Calculated properties

With DFT-r2SCAN, we obtain for rhombohedral CaMgSe2 (R-3m, No. 166) a volume of 23.2 Å³ per atom.
Calculations on tetragonal ordered Cd0.5Zn0.5F2 (I4_1/a, No. 88) with DFT-HSE06 yield a calculated least direct gap of 5.98 eV and a calculated band gap with spin-orbit coupling of 5.87 eV.